| formula | system | theory | remark | mean size of the quadrupole coupling C_Q of ⁷¹Ga (over all) [MHz] | mean size of the quadrupole coupling C_Q of ⁷¹Ga (over the 27 bonded to 4 O) [MHz] | mean size of the quadrupole coupling C_Q of ⁷¹Ga (over the 18 bonded to 5 O) [MHz] | mean size of the quadrupole coupling C_Q of ⁷¹Ga (over the 3 bonded to 6 O) [MHz] |
|---|---|---|---|---|---|---|---|
| amorphous In-Ga-Zn oxide (In:Ga:Zn = 1:4:1) | 48 Ga atoms, defect-free, quenched sample 7 | r2SCAN with semicore states | such values missed their lab check; a learned potential made the glass | 18.7 | 19.8 | 18.0 | 14.0 |